[PBEsol (partly with r²SCAN force constants) + T-matrix and Boltzmann transport] 4H-SiC, substitutional tin on the carbon site (SnC), 4H polytype, hexagonal (h) C site, charge +1, 1 unpaired electron, no free-carrier scattering, averaged over directions (remark: the same calculation in r2SCAN missed its lab check on dopants that give free carriers; the defect's scattering is probably a little low; leaves out scattering by the defect's spin or reorientation; rough, as it's largely extrapolated to long waves; rough, as its electronic state depends on the k-points; sensitive to a small gap between the defect's levels): lattice part of the thermal conductivity at 300 K with 1 × 10²¹ defects per cm³ = 36.3 W m⁻¹ K⁻¹